Computed values

Calculations on a substitutional Cd impurity in cubic diamond (C) (N↑ − N↓ equivalent to 2 μB at q = 0 and 1 μB at q = -1) with DD-r2SCAN (remark: such values missed their lab check) yield a vertical emission energy for radiative electron capture at charge state 0 of 2.76 eV, an E$_{abs}$ for electron photoemission to the conduction band from q = -1 (vertical) of 3.01 eV, an E$_{em}$ for hole capture at q = -1 (vertical, if radiative) of 2.58 eV and a vertical optical ionization energy, hole to the valence band, initial charge state 0 of 2.83 eV. With DD-r2SCAN, we obtain for a C-site vacancy neighboring an O atom occupying a C lattice site in 4H-SiC (at the h site of C and the k site of C, spin moment 0 μB in charge state +2 and 1 μB in charge state +1) (remark: such values missed their lab check) a vertical emission energy for radiative electron capture at charge state +2 of 1.55 eV, an E$_{abs}$ for electron photoemission to the conduction band from q = +1 (vertical) of 2.70 eV, an E$_{em}$ for hole capture at q = +1 (vertical, if radiative) of 0.80 eV and a vertical optical ionization energy, hole to the valence band, initial charge state +2 of 1.95 eV. With HSE06, we obtain for a Fe atom occupying a Hf lattice site in hafnon (HfSiO$_4$) (spin state with total moment 7 μB for defect charge +1 and 6 μB for defect charge 0, metastable form of the defect at charge +1) (remark: the spin is unsure; such energies were too low in their lab check) a vertical emission energy for radiative electron capture at charge state +1 of 5.80 eV and a vertical optical ionization energy, hole to the valence band, initial charge state +1 of 1.44 eV. Calculations on a N atom occupying an O lattice site in ordered Hf$_{0.5}$Zr$_{0.5}$O$_2$ (space group Pc, monoclinic) (on the O sublattice with 2 Hf and 1 Zr neighbours, average bond length 2.11 Å, total magnetization 1 μB for q = +2 and 0 μB for q = +1, in a metastable structure at q = +1) with HISS (remark: such values missed their lab check) yield a vertical emission energy for radiative electron capture at charge state +2 of 2.40 eV and an E$_{abs}$ for electron photoemission to the conduction band from q = +1 (vertical) of 5.05 eV. Calculations on a Hf atom occupying an Y lattice site in C-type Y$_2$O$_3$ (Y site, CN = 6 (O), d$_{avg}$ = 2.28 Å, M = 1 μB (q = 0), 0 μB (q = -1), metastable at q = -1) with r²SCAN (remark: a lower electronic state was found; one charge would lose its carrier to a band; the host also self-traps holes; such energies were too low in their lab check) yield an E$_{em}$ for hole capture at q = -1 (vertical, if radiative) of 4.07 eV. With HISS, we obtain for a Ta interstitial in wurtzite GaN (space group P6$_3$mc, hexagonal) (spin state with total moment 1 μB for defect charge +2 and 0 μB for defect charge +1, metastable form of the defect at charge +2) (remark: the same atoms are lower as another defect; such values missed their lab check) a vertical emission energy for radiative electron capture at charge state +2 of 0.84 eV, an E$_{abs}$ for electron photoemission to the conduction band from q = +1 (vertical) of 2.55 eV, an E$_{em}$ for hole capture at q = +1 (vertical, if radiative) of 1.51 eV and a vertical optical ionization energy, hole to the valence band, initial charge state +2 of 3.22 eV. With r²SCAN, we obtain for B on Be's site in wurtzite BeO (space group P63mc) (net spin 1 μB at charge 0 and 0 μB at charge -1) (remark: one charge is never the lowest (negative U); such energies were too low in their lab check) a vertical emission energy for radiative electron capture at charge state 0 of 0.05 eV, an E$_{abs}$ for electron photoemission to the conduction band from q = -1 (vertical) of 5.01 eV, an E$_{em}$ for hole capture at q = -1 (vertical, if radiative) of 3.55 eV and a vertical optical ionization energy, hole to the valence band, initial charge state 0 of 8.51 eV. Calculations on Sb on La's site in hexagonal La2O3 (space group P-3m1) (net spin 1 μB at charge -1 and 0 μB at charge -2, in a metastable form at charge -1) with DD-r2SCAN (remark: one charge is never the lowest (negative U); the host also self-traps holes; such values missed their lab check) yield an E$_{em}$ for hole capture at q = -2 (vertical, if radiative) of 2.72 eV and a vertical optical ionization energy, hole to the valence band, initial charge state -1 of 4.88 eV. Calculations on Mg on Si's site next to a vacancy of O in alpha-quartz SiO2 (space group P3221) (net spin 0 μB at charge 0 and 1 μB at charge -1, in a metastable form at charge 0) with DD-r2SCAN (remark: it has rearranged away from the named sites; such values missed their lab check) yield a vertical emission energy for radiative electron capture at charge state 0 of 1.61 eV, an E$_{abs}$ for electron photoemission to the conduction band from q = -1 (vertical) of 7.34 eV, an E$_{em}$ for hole capture at q = -1 (vertical, if radiative) of 3.24 eV and a vertical optical ionization energy, hole to the valence band, initial charge state 0 of 8.97 eV. With DD-r2SCAN, we obtain for an O atom occupying a N lattice site in h-BN (N↑ − N↓ equivalent to 0 μB at q = +1 and 1 μB at q = 0) (remark: such values missed their lab check) a vertical emission energy for radiative electron capture at charge state +1 of 0.58 eV, an E$_{abs}$ for electron photoemission to the conduction band from q = 0 (vertical) of 3.07 eV, an E$_{em}$ for hole capture at q = 0 (vertical, if radiative) of 3.67 eV and a vertical optical ionization energy, hole to the valence band, initial charge state +1 of 6.16 eV. With DD-r2SCAN, we obtain for a Ru atom occupying an In lattice site in cubic In$_2$O$_3$ (In site in a shell of 6 O, mean radius 2.18 Å, charge states +1 and 0 with net moments of 2 μB and 1 μB respectively) (remark: the host also self-traps holes; such values missed their lab check) an E$_{em}$ for hole capture at q = 0 (vertical, if radiative) of 2.17 eV. With HSE06, we obtain for a Ta atom occupying a Ga lattice site in zinc-blende GaAs (space group F-43m, cubic) (N↑ − N↓ equivalent to 1 μB at q = +1 and 2 μB at q = 0) (remark: such energies were too low in their lab check) a vertical emission energy for radiative electron capture at charge state +1 of 0.70 eV, an E$_{abs}$ for electron photoemission to the conduction band from q = 0 (vertical) of 0.88 eV, an E$_{em}$ for hole capture at q = 0 (vertical, if radiative) of 0.47 eV and a vertical optical ionization energy, hole to the valence band, initial charge state +1 of 0.65 eV. With r²SCAN, we obtain for a Se atom occupying an O lattice site in β-Ga$_2$O$_3$ (space group C2/m, monoclinic) (O site in a shell of 4 Ga, mean radius 2.01 Å, charge states +5 and +4 with net moments of 1 μB and 0 μB respectively) (remark: it has rearranged away from the named sites; one charge is never the lowest (negative U); an unsure charge correction; one charge would lose its carrier to a band; such energies were too low in their lab check) a vertical emission energy for radiative electron capture at charge state +5 of 1.90 eV. Calculations on a Bi atom occupying a Si lattice site in sinoite (Si$_2$N$_2$O) (N↑ − N↓ equivalent to 1 μB at q = 0 and 0 μB at q = -1) with HSE06 (remark: such energies were too low in their lab check) yield a vertical emission energy for radiative electron capture at charge state 0 of 2.98 eV, an E$_{abs}$ for electron photoemission to the conduction band from q = -1 (vertical) of 5.18 eV, an E$_{em}$ for hole capture at q = -1 (vertical, if radiative) of 1.42 eV and a vertical optical ionization energy, hole to the valence band, initial charge state 0 of 3.62 eV. With DD-r2SCAN, we obtain for a Cu atom occupying a Zr lattice site in monoclinic ZrO$_2$ (space group P2$_1$/c, monoclinic) (N↑ − N↓ equivalent to 2 μB at q = +1 and 1 μB at q = 0) (remark: the same atoms are lower as another defect; such values missed their lab check) a vertical emission energy for radiative electron capture at charge state +1 of 4.00 eV. With HSE06, we obtain for a Sn atom occupying a Ga lattice site neighboring a N atom occupying an O lattice site in monoclinic ZnGaInO$_4$ (space group P2/m, monoclinic) (with an ordered cation distribution, O site with local environment 2 Ga + 2 Zn, mean neighbour distance 2.03 Å, net spin moment 1 μB when the charge is +1 and 0 μB when it is 0, in a metastable geometry when it is 0) (remark: such energies were too low in their lab check) a vertical emission energy for radiative electron capture at charge state +1 of 0.50 eV, an E$_{abs}$ for electron photoemission to the conduction band from q = 0 (vertical) of 2.61 eV, an E$_{em}$ for hole capture at q = 0 (vertical, if radiative) of 0.41 eV and a vertical optical ionization energy, hole to the valence band, initial charge state +1 of 2.52 eV. With r²SCAN, we obtain for a vacancy of O in theta-Al2O3 (space group C2/m) (on the O site with 3 Al neighbours at a mean 1.83 Å, net spin 1 μB at charge +1 and 0 μB at charge 0, in a metastable form at charge 0) (remark: one charge is never the lowest (negative U); such energies were too low in their lab check) a vertical emission energy for radiative electron capture at charge state +1 of 1.52 eV, an E$_{abs}$ for electron photoemission to the conduction band from q = 0 (vertical) of 4.60 eV, an E$_{em}$ for hole capture at q = 0 (vertical, if radiative) of 0.97 eV and a vertical optical ionization energy, hole to the valence band, initial charge state +1 of 4.05 eV. Calculations on a N atom occupying an O lattice site in cubic Sc$_2$O$_3$ (space group Ia-3, cubic) (N↑ − N↓ equivalent to 1 μB at q = 0 and 0 μB at q = -1) with HSE06 (remark: such energies were too low in their lab check) yield a vertical emission energy for radiative electron capture at charge state 0 of 2.32 eV, an E$_{abs}$ for electron photoemission to the conduction band from q = -1 (vertical) of 4.64 eV, an E$_{em}$ for hole capture at q = -1 (vertical, if radiative) of 1.07 eV and a vertical optical ionization energy, hole to the valence band, initial charge state 0 of 3.39 eV. With r²SCAN, we obtain for Al on Hf's site next to a vacancy of O in monoclinic HfO2 (space group P21/c) (on the O site with 3 Hf neighbours at a mean 2.08 Å, net spin 0 μB at charge +1 and 1 μB at charge 0) (remark: the host also self-traps holes; such energies were too low in their lab check) an E$_{em}$ for hole capture at q = 0 (vertical, if radiative) of 2.34 eV and a vertical optical ionization energy, hole to the valence band, initial charge state +1 of 4.55 eV. With DD-r2SCAN, we obtain for a N atom occupying an O lattice site in tetragonal ZrSiO$_4$ (space group I4$_1$/amd, tetragonal) (spin state with total moment 1 μB for defect charge +2 and 0 μB for defect charge +1, metastable form of the defect at charge +2) (remark: one charge is never the lowest (negative U); the same atoms are lower as another defect; such values missed their lab check) a vertical emission energy for radiative electron capture at charge state +2 of 4.47 eV, an E$_{abs}$ for electron photoemission to the conduction band from q = +1 (vertical) of 7.42 eV, an E$_{em}$ for hole capture at q = +1 (vertical, if radiative) of 0.26 eV and a vertical optical ionization energy, hole to the valence band, initial charge state +2 of 3.21 eV. Calculations on an Al-site vacancy neighboring a C atom occupying a N lattice site in wurtzite AlN (N↑ − N↓ equivalent to 0 μB at q = +2 and 1 μB at q = +1) with HSE06 (remark: it has rearranged away from the named sites; the same atoms are lower as another defect; one charge is never the lowest (negative U); an unsure charge correction; such energies were too low in their lab check) yield a vertical emission energy for radiative electron capture at charge state +2 of 1.68 eV, an E$_{abs}$ for electron photoemission to the conduction band from q = +1 (vertical) of 3.98 eV, an E$_{em}$ for hole capture at q = +1 (vertical, if radiative) of 1.61 eV and a vertical optical ionization energy, hole to the valence band, initial charge state +2 of 3.91 eV. Calculations on interstitial Si neighboring a substitutional Bi impurity in diamond cubic Si (N↑ − N↓ equivalent to 0 μB at q = +3 and 1 μB at q = +2) with DD-r2SCAN (remark: one charge is never the lowest (negative U); the pair isn't bound at some charges; such values missed their lab check) yield a vertical emission energy for radiative electron capture at charge state +3 of 0.71 eV and a vertical optical ionization energy, hole to the valence band, initial charge state +3 of 0.44 eV. Calculations on Al on Si's site next to Si on N's site in beta-Si3N4 (space group P63/m) (on the N site with 3 Si neighbours at a mean 1.73 Å, net spin 1 μB at charge +3 and 0 μB at charge +2, in a metastable form at charge +2) with r²SCAN (remark: one charge is never the lowest (negative U); such energies were too low in their lab check) yield a vertical emission energy for radiative electron capture at charge state +3 of 3.74 eV and a vertical optical ionization energy, hole to the valence band, initial charge state +3 of 1.25 eV. Calculations on an Y atom occupying a Sn lattice site in rutile SnO$_2$ (N↑ − N↓ equivalent to 2 μB at q = +1 and 1 μB at q = 0) with HSE06 (remark: such energies were too low in their lab check) yield a vertical emission energy for radiative electron capture at charge state +1 of 1.27 eV and a vertical optical ionization energy, hole to the valence band, initial charge state +1 of 1.59 eV. Calculations on a Mo atom occupying a Ge lattice site in rutile GeO$_2$ (N↑ − N↓ equivalent to 1 μB at q = +1 and 2 μB at q = 0) with DD-r2SCAN (remark: such values missed their lab check) yield a vertical emission energy for radiative electron capture at charge state +1 of 1.25 eV, an E$_{abs}$ for electron photoemission to the conduction band from q = 0 (vertical) of 3.05 eV, an E$_{em}$ for hole capture at q = 0 (vertical, if radiative) of 1.95 eV and a vertical optical ionization energy, hole to the valence band, initial charge state +1 of 3.74 eV.